Simulation summary

hexagonal TaNbVN3 (space group P-6) (biaxial ε∥ = +3%, (11-20) plane) was studied in PBE, where its density of states within about 0.2 eV of the Fermi level equals 0.211 states/eV per atom. Within PBE0@PBE, Ga2PAs (space group P3m1) (-1.5% biaxial strain in the (0001) plane) is found to have a theoretical band gap of 2.32 eV. Experimentally, unstrained GaP0.5As0.5 (alloy, F-43m) has a band gap of 2.05 eV.